1. B3 O6 Sb1 (space group C2, No. 5): HSE06 theoretical least direct gap 5.85 eV
2. O1 Se2 Sm2 (space group P2_1/c, No. 14): r²SCAN+rVV10 volume 22.2 Å³/atom
3. Ag1 Nd5 Te4 (space group I4/m, No. 87): r²SCAN density 7.04 g/cm³, energy above competing phases 9 meV/atom, states at Fermi level 0.38 per eV per atom
4. Ag1 Al1 Pd2 (space group I4/mmm, No. 139): r²SCAN density 9.59 g/cm³, cohesive energy 4.19 eV/atom, states at Fermi level 0.227 per eV per atom